DFT results

tetragonal La₉Ga₄ (I4/m, No. 87), (101) facet, film thickness 9.3 Å by optB88-vdW => work function 2.76 eV
hexagonal Pt₂₄HfIn₁₅ (P-6m2, No. 187) by r2SCAN => lattice constant a 5.610 Å, lattice constant c 27.75 Å
Rh2NiSn (Fm-3m), (110) surface, 6.5 Å film by HSE06 => calculated band gap 0.00 eV
monoclinic NaCuHf₂Se₅ (P2₁/m, No. 11), Mg(Cu) center, 1 of 4 replaced by TM (remark: doubtful: it includes the strain energy of another functional's geometry) => substitution energy -0.51 eV